r2SCAN run on monoclinic TlNbO4 (P2/c, No. 13) finished: average volume per atom = 12.8 Å3/atom